First-principles data

YSc3AlGaN6 (C2, #5) / r2SCAN meta-GGA / average electron effective mass 0.43 m₀
InGaSe2, sheet / GGA-PBEsol / average electron effective mass 0.17 m₀
YInAl10N12 (P-1, #2) / BLYP / average electron effective mass 0.51 m₀
BeZnGe2As2P2 (C2, #5) / PBE+D3 / average electron effective mass 0.21 m₀
PbF4 (I4/mmm), sheet, 1 layer / r2SCAN+D3(BJ) / average electron effective mass 0.98 m₀
1T-HfS2 (P-3m1), sheet, 1 layer / PBE+D3(BJ) / average electron effective mass 0.42 m₀
HfZrTi2O8 (P422, #89) / r2SCAN meta-GGA / average electron effective mass 3.29 m₀
TaNbSb2O10 (P1) / GGA-PBE / average electron effective mass 0.68 m₀
Hg3Mg3Se5S (P31m, #157) / DFT-LDA (remark: doubtful: the gap is so narrow that the bands may be inverted) / average electron effective mass 0.04 m₀
Mg4ZnO5 (Immm, #71) / GGA-PBEsol / average electron effective mass 0.33 m₀
Pb3BiSb5Te12, free-standing 2D crystal / r2SCAN meta-GGA / average electron effective mass 0.11 m₀
CdZn2SSe2 (Cm) / GGA-PBE / average electron effective mass 0.10 m₀
4H-plumbous iodide, free-standing 2D crystal, 2 layers / PBE+D3(BJ) / average electron effective mass 0.26 m₀
ScSbSeTe2 (R3m), sheet, 1 layer / rVV10 / average electron effective mass 0.26 m₀
PbLa2O4 (Cmcm, #63) / r2SCAN meta-GGA / average electron effective mass 0.65 m₀
Rb2TeBr3Cl3 (Fmm2, #42) / GGA-PBE / average electron effective mass 0.39 m₀